reaction acac* + HI* → Hacac* + I* on Ru(0001), Hacac: acetylacetone (enol), acac: acetylacetonate
functional: rev-vdW-DF2
remark: not checked against measurements
reaction energy (each species adsorbed separately): -1.83 eV

the reaction MoO2(C2H5)Br* → MoO2Br* + C2H5* on Mo(110)
functional: RPBE//rev-vdW-DF2
remark: this method puts whole depositions too far uphill
reaction energy (each species adsorbed separately): -0.23 eV